When an In atom (bonded to 6 O; 3.60 Å from the defect) at an O vacancy holding one H (charge +1; as H on metal; the missing O was bonded to 3 In and 1 Ga; nearest metals In at 2.1 Å, In at 2.1 Å, Ga at 2.4 Å, In at 2.6 Å and In at 3.6 Å) in amorphous indium-gallium oxide (3:1 In:Ga) is calculated with HSE06 on r2SCAN geometries (remark: such values missed their lab check, which had only other elements; a learned potential made the glass), the quadrupole coupling C_Q of ¹¹⁵In is 226 MHz. We ran LAK on r2SCAN geometries on an In atom (bonded to 6 O; 3.64 Å from the defect) at an O vacancy (charge +2; the missing O was bonded to 1 In, 1 Ga and 1 Zn; nearest metals Ga at 1.8 Å, Zn at 2.1 Å, In at 2.4 Å, Zn at 3.3 Å and In at 3.4 Å) in a-InGaZnO (In:Ga:Zn = 5:1:3) (remark: such values missed their lab check, which had only other elements; a learned potential made the glass) and found that its quadrupole coupling C_Q of ¹¹⁵In is -201 MHz. We ran r²SCAN on an In atom (bonded to 6 O; 3.89 Å from the defect) at an O vacancy holding one H (charge -1; as H on metal; the missing O was bonded to 3 In; nearest metals In at 1.8 Å, In at 2.1 Å, In at 2.4 Å, In at 3.4 Å and In at 3.6 Å) in amorphous indium-zinc oxide (5:1 In:Zn) (remark: such values missed their lab check, which had only other elements; a learned potential made the glass; it may ionize in a larger cell; metals trap two of the electrons, and in HSE06 such forms are almost never as stable as charge +1; the sign means little, as η is near 1) and found that its quadrupole coupling C_Q of ¹¹⁵In is 137 MHz and its field-gradient asymmetry η is 0.91. When an In atom (bonded to 5 O at 2.05 to 2.39 Å) in amorphous In2O3 (defect-free, quenched sample 6) is calculated with r2SCAN with semicore states (remark: such values missed their lab check, which had only other elements; a learned potential made the glass), the quadrupole coupling C_Q of ¹¹⁵In is -325 MHz. We ran r²SCAN on an In atom (bonded to 6 O; 3.63 Å from the defect) at an O vacancy holding one H (charge -1; as H on metal; the missing O was bonded to 1 In and 2 Ga; nearest metals Ga at 1.8 Å, Ga at 2.0 Å, In at 2.5 Å, Zn at 3.3 Å and Ga at 3.4 Å) in a-InGaZnO (In:Ga:Zn = 1:4:1) (remark: such values missed their lab check, which had only other elements; a learned potential made the glass; it may ionize in a larger cell; metals trap two of the electrons, and in HSE06 such forms are almost never as stable as charge +1) and found that its quadrupole coupling C_Q of ¹¹⁵In is 156 MHz and its field-gradient asymmetry η is 0.40. We ran r²SCAN on an In atom (bonded to 6 O; 3.11 Å from the defect) at interstitial H (charge -1; as a hydroxyl; nearest metals Zn at 2.4 Å, In at 2.5 Å, Zn at 2.7 Å, In at 2.8 Å and In at 3.0 Å) in a-InGaZnO (In:Ga:Zn = 4:1:1) (remark: such values missed their lab check, which had only other elements; a learned potential made the glass; it may ionize in a larger cell; metals trap two of the electrons, and in HSE06 such forms are almost never as stable as charge +1) and found that its quadrupole coupling C_Q of ¹¹⁵In is -206 MHz and its field-gradient asymmetry η is 0.03. We ran HSE06 on r2SCAN geometries on an In atom (bonded to 5 O; to 6 O without the defect; 2.87 Å from the defect) at interstitial H (charge -1; as a hydroxyl; nearest metals Zn at 2.4 Å, Zn at 2.7 Å, In at 2.7 Å, In at 2.9 Å and In at 2.9 Å) in a-InGaZnO (In:Ga:Zn = 3:1:1) (remark: such values missed their lab check, which had only other elements; a learned potential made the glass; metals trap two of the electrons, and in HSE06 such forms are almost never as stable as charge +1; includes a lasting rearrangement of the glass) and found that its quadrupole coupling C_Q of ¹¹⁵In is 296 MHz. We ran LAK on r2SCAN geometries on an In atom (with a share of the trapped electrons; neighbours O at 2.10, 2.29, 2.37 and 2.45 Å; H at 2.22 Å; nearest metal Ga at 2.71 Å; 1.76 Å from the defect) at an O vacancy with one H 2.8 Å away (charge -1; as H on metal; the missing O was bonded to 2 In and 2 Ga; the metals nearest to the vacant site are In at 1.8 Å, Ga at 1.9 Å, In at 2.2 Å, Ga at 2.5 Å and Ga at 3.6 Å) in amorphous indium-gallium oxide (2:1 In:Ga) (remark: such values missed their lab check, which had only other elements; a learned potential made the glass; metals trap two of the electrons, and in HSE06 such forms are almost never as stable as charge +1; includes a lasting rearrangement of the glass) and found that its quadrupole coupling C_Q of ¹¹⁵In is -441 MHz and its field-gradient asymmetry η is 0.20. We ran HSE06 on r2SCAN geometries on an In atom (with a share of the trapped electrons; neighbours O at 2.10, 2.42, 2.48, 2.49 and 2.56 Å; nearest metal Zn at 2.52 Å; 2.66 Å from the defect) at interstitial H (charge -1; as a hydroxyl; nearest metals Zn at 2.3 Å, Zn at 2.6 Å, In at 2.7 Å, In at 2.9 Å and In at 2.9 Å) in a-InGaZnO (In:Ga:Zn = 5:1:6) (remark: such values missed their lab check, which had only other elements; a learned potential made the glass; it may ionize in a larger cell; metals trap two of the electrons, and in HSE06 such forms are almost never as stable as charge +1; includes a lasting rearrangement of the glass) and found that its quadrupole coupling C_Q of ¹¹⁵In is -555 MHz and its field-gradient asymmetry η is 0.21. When an In atom (bonded to 5 O and 1 H; to 5 O without the defect; 2.08 Å from the defect) at interstitial H (charge -1; as H on metal; nearest metals Zn at 1.9 Å, Ga at 2.0 Å, In at 2.1 Å, In at 3.1 Å and In at 3.1 Å) in a-InGaZnO (In:Ga:Zn = 10:1:1) is calculated with LAK on r2SCAN geometries (remark: such values missed their lab check, which had only other elements; a learned potential made the glass; usually not the lowest form at this charge; the sign means little, as η is near 1), the quadrupole coupling C_Q of ¹¹⁵In is -117 MHz. We ran LAK on r2SCAN geometries on an In atom (bonded to 5 O; 3.52 Å from the defect) at an O vacancy (charge +2; the missing O was bonded to 3 In and 1 Ga; nearest metals In at 2.4 Å, In at 2.4 Å, Ga at 2.5 Å, In at 2.6 Å and Ga at 3.1 Å) in amorphous indium-gallium oxide (1:1 In:Ga) (remark: such values missed their lab check, which had only other elements; a learned potential made the glass; includes a lasting rearrangement of the glass) and found that its quadrupole coupling C_Q of ¹¹⁵In is -197 MHz. When an In atom (neighbours O at 2.06, 2.09, 2.12, 2.19 and 2.44 Å; nearest metal Ga at 3.40 Å; 2.34 Å from the defect) at an O vacancy (charge +2; the missing O was bonded to 2 In and 2 Zn; nearest metals In at 2.3 Å, In at 2.6 Å, Zn at 2.7 Å, Zn at 3.0 Å and Zn at 3.1 Å) in a-InGaZnO (In:Ga:Zn = 2:1:3) is calculated with HSE06 on r2SCAN geometries (remark: such values missed their lab check, which had only other elements; a learned potential made the glass; the sign means little, as η is near 1), the quadrupole coupling C_Q of ¹¹⁵In is -152 MHz and the field-gradient asymmetry η is 0.96. We ran r²SCAN on an In atom (with a share of the trapped electrons; neighbours O at 2.20, 2.22, 2.23 and 2.40 Å; nearest metal In at 2.94 Å; 3.37 Å from the defect) at interstitial H (charge -1; as a hydroxyl; nearest metals In at 2.4 Å, In at 2.7 Å, In at 2.7 Å, In at 3.3 Å and In at 3.4 Å) in amorphous In-Zn oxide (In:Zn = 2:1) (remark: such values missed their lab check, which had only other elements; a learned potential made the glass; it may ionize in a larger cell; metals trap two of the electrons, and in HSE06 such forms are almost never as stable as charge +1) and found that its quadrupole coupling C_Q of ¹¹⁵In is 215 MHz and its field-gradient asymmetry η is 0.41. When an In atom (bonded to 5 O at 2.06 to 2.28 Å) in amorphous indium-zinc oxide (1:3 In:Zn) (quenched sample no. 5, free of defects) is calculated with r2SCAN with semicore states (remark: such values missed their lab check, which had only other elements; a learned potential made the glass), the quadrupole coupling C_Q of ¹¹⁵In is -253 MHz. When an In atom (bonded to 5 O and 1 H; to 5 O without the defect; 2.17 Å from the defect) at interstitial H (charge -1; as H on metal; nearest metals Zn at 1.6 Å, Zn at 1.9 Å, In at 2.2 Å, Zn at 3.0 Å and In at 3.4 Å) in amorphous In-Zn oxide (In:Zn = 1:2) is calculated with HSE06 on r2SCAN geometries (remark: such values missed their lab check, which had only other elements; a learned potential made the glass; usually not the lowest form at this charge), the quadrupole coupling C_Q of ¹¹⁵In is 152 MHz. When an In atom (bonded to 5 O; 3.63 Å from the defect) at an O vacancy with one H 2.3 Å away (charge -1; as H on metal; the missing O was bonded to 2 In and 2 Zn; the metals nearest to the vacant site are Zn at 1.6 Å, In at 1.8 Å, Zn at 1.9 Å, In at 2.3 Å and Ga at 3.4 Å) in non-crystalline InGaZnO4 formed by cooling at 270 kelvin per picosecond is calculated with r²SCAN (remark: such values missed their lab check, which had only other elements; a learned potential made the glass; it may ionize in a larger cell; metals trap two of the electrons, and in HSE06 such forms are almost never as stable as charge +1), the quadrupole coupling C_Q of ¹¹⁵In is -233 MHz and the field-gradient asymmetry η is 0.68.